Compound  Space group  System  Functional  Remark  Result  expt.
alpha-germanium(II) selenide  Pnma  (100) surface plane  r2SCAN+rVV10  -  E_surf 0.25 J m-2  -
Hf3YN5  Cmcm  -  hybrid DFT (HSE06)  -  atomic volume 12.5 A^3/atom  -
Cu3PSe2S2  C2  -  DD-RSH-CAM with spin-orbit coupling  -  theoretical minimum direct energy gap less the fundamental gap with the dielectric-dependent range-separated hybrid DD-RSH-CAM 0.15 eV  -
OsMg17S18  Pmmm  -  r2SCAN+rVV10  -  shear modulus G 57 GPa; Young's modulus (Y) 140 GPa  -
RuAcO3  Pnma  -  r2SCAN+U  -  atomic volume 13.3 A^3/atom  -
AuPd3N  Pm-3m  (110) surface plane  DFT (r2SCAN)  -  E_surf 1.46 J m-2  -
CsLaTi2O6  P4/mmm  -  DFT (r2SCAN)  -  calculated density 4.74 g cm⁻³; formation energy with respect to competing phases 59 meV atom⁻¹; cohesive energy Ec 6.35 eV/atom  -
FeThGe2  P21/m  -  DFT (r2SCAN)  -  net magnetic moment μ 0.00 μ_B/atom  -
GaNiPr  Pnma  (201) surface plane, spin-paired calculation  DFT (r2SCAN)  -  E_surf 1.17 J m-2  -
Zr6ON6  R3m  -  DFT (r2SCAN)  -  shear modulus G 124 GPa; Young's modulus (Y) 317 GPa  -
Ti3O  P63/mmc  (0001) surface plane  DFT (r2SCAN)  -  E_surf 1.71 J m-2  -
chalcopyrite ZnSnP2  I-42d  -  HSEsol  -  ΔHf -0.25 eV/atom  formation enthalpy -0.224 eV/atom
orthorhombic dibarium silicate  Pnma  -  DFT (r2SCAN)  -  calculated density 5.44 g cm⁻³; cohesive energy Ec 6.14 eV/atom  density 5.4 g/cm³
HfPr2S5  Pnma  -  hybrid DFT (HSE06)  4f levels left out  theoretical Eg (direct) 1.79 eV; theoretical Eg^SOC 1.76 eV  -
TiTlS4  P21/c  -  r2SCAN+rVV10  -  ΔHf -0.91 eV/atom  -
ThRbS2  R-3m  (10-17) surface plane  DFT (r2SCAN)  -  E_surf 0.47 J m-2  -